Simulation summary

| formula | symmetry | case | functional | remark | isotropic ⁹¹Zr hyperfine coupling a [MHz] |
|---|---|---|---|---|---|
| HfZrO4 | Pc, #7 | lanthanum–vacancy complex (La_Zr–V_O), polar orthorhombic phase, Hf and Zr in alternate (001) planes, charge 0, spin 1/2, on the O site with 1 Hf and 2 Zr at a mean 2.11 Å, about C1 symmetry, nucleus: Zr with 6 O at 2.02 to 2.24 Å, 3.58 Å from the atom with the most spin | DD-PBE0 on HSE06 geometries | the isotropic part is numerically unsure by about 3 MHz; the isotropic part lacks core polarization | -39.2 |
| monoclinic ZrO2 | - | chlorine–hafnium complex (Cl_O–Hf_Zr), charge 0, spin 1/2, on the O site with 3 Zr at a mean 2.09 Å, about C1 symmetry, nucleus: Zr with 7 O at 2.03 to 2.32 Å, 4.02 Å from the atom with the most spin | r2SCAN on HSE06 geometries | hardly checked against measurements for such a metal; much of the isotropic part may be the PAW potential's error; the isotropic part is numerically unsure by about 3 MHz; the orbital term is left out, and may be large; the isotropic part lacks core polarization; in a test radical the isotropic part was over 25% off the all-electron value | 5.37 |